Simulation summary

crystal  case  theory  remark  result
F-covered Mo(110) (3.6 F atoms per nm² on the terrace)  etch step *MoF + *F → MoF2(g) (the Mo is an adatom, and takes F from the terrace), surface area of 1.12 nm² per cell  rev-vdW-DF2//r2SCAN+rVV10  not checked against measurements; the open-shell product is less sure  ΔE$_{rxn}$ (to separated products) 5.30 eV; product desorption energy 5.11 eV; ΔE$_{des}$ of the volatile product from its most stable adsorbed configuration located 5.56 eV
the reaction AlBr3* → AlBr2* + Br* on W(110)  -  r2SCAN+rVV10//rev-vdW-DF2  this method puts whole depositions too far uphill; a pose with a barely broken bond is lower; a bond is so stretched that an adsorbate may be little more than its pieces  Δ$_{r}$E for separately adsorbed species -0.84 eV
clean Ru(0001) surface  reaction FC6H4NH2 → C6H5FN* + H* (by N-H scission), A = 1.01 nm² per cell  RPBE//r2SCAN+rVV10  not checked against measurements  adsorbed-product state energy with respect to the isolated reactants (with annealing of the surface) -0.65 eV
the reaction CH3CHCH2* → CH3CHCH* + H* on Rh(111)  -  optB88-vdW//rev-vdW-DF2  not checked against measurements  Δ$_{r}$E for separately adsorbed species 0.01 eV
TiN(100) (clean surface)  reaction MoF6 → MoF5* + F* at a full inhibitor layer of 3-hexyne (bound by hexyne → C6H9* + ½ H2; 2.8 per nm²), less one molecule per cell,, A = 1.78 nm² per cell  r2SCAN+rVV10  not checked against measurements; its electronic state is in doubt  reaction energy with the products still adsorbed, referenced to the separated reactants -6.81 eV
Cl elimination from cyclo[CH(SiCl$_{2}$)CHCHCHCH]* to give cyclo[CH(SiCl)CHCHCHCH]* + Cl* on the Si-terminated (112) face of tetragonal MoSi$_{2}$  -  rev-vdW-DF2  not checked against measurements; the surface itself rearranges  Δ$_{r}$E for separately adsorbed species -0.06 eV
the reaction SiH2I2* → SiH2I* + I* on Si-terminated IrSi(011) (axes b < a < c)  -  r2SCAN+rVV10//rev-vdW-DF2  not checked against measurements  Δ$_{r}$E for separately adsorbed species -2.22 eV
m-ZrO$_{2}$($\bar{1}$11) surface hydroxylated with 4.5 bridge-bonded OH per nm²  reaction O-H* + ZrCp(NMe2)3 → O-Zr(C5H5)(NMe2)2* + HNMe2 (first ligand exchange), A = 1.33 nm² per surface cell  rev-vdW-DF2//r2SCAN+rVV10  not checked against measurements  reaction energy from separated reactants to separated products -1.88 eV; E(separated products, best site found) − E(separated reactants) -2.42 eV; E(adsorbed products) − E(separated reactants), before desorption -2.08 eV; desorption energy of the gaseous product 0.19 eV
conversion of adsorbed Al(C$_{2}$H$_{5}$)$_{3}$ and adsorbed IrCl(CO)$_{3}$ into adsorbed Al(C$_{2}$H$_{5}$)$_{3}$Cl and adsorbed Ir(CO)$_{3}$ on Al/Ir-terminated IrAl(110)  -  rev-vdW-DF2  this method puts whole depositions too far uphill; a bond is so stretched that an adsorbate may be little more than its pieces  Δ$_{r}$E for separately adsorbed species -0.37 eV
amorphous SiO$_{2}$ surface bearing 4.1 OH groups per nm²  reaction O-[C5H13O2Si]* + Mo(NtBu)2(NMe2)2 → O-Mo(NtBu)2(NMe2)* + [C5H13O2Si]NMe2 (Mo(NtBu)2(NMe2)2 = bis(tert-butylimido)bis(dimethylamido)molybdenum) at a full inhibitor layer of trimethoxy(propyl)silane (bound by Si(nPr)(OMe)3 + H* → SiC5H13O2* + CH4O; 2.8 per nm²), less one molecule per cell,, A = 1.45 nm² per cell  ωB97M-V//r2SCAN+rVV10  not checked against measurements; one patch of a glass that a learned potential made; the slab has a lower form  reaction energy with the products still adsorbed, referenced to the separated reactants 0.55 eV
bond-breaking step that turns adsorbed COH into adsorbed CO plus hydrogen adatom on Al/Sc-terminated Al$_{3}$Sc(111)  -  optB88-vdW//rev-vdW-DF2  not checked against measurements  Δ$_{r}$E for separately adsorbed species -1.01 eV
bare monoclinic HfO2(-111)  etch step HCl(g) → Cl (on 1 Hf) + H (on 1 O) (HCl splitting its H-Cl bond, starting over Hf and O), 1.31 nm² cell  ωB97M-V//r2SCAN+rVV10  not checked against measurements  reaction energy from the separated reactants to the product -2.22 eV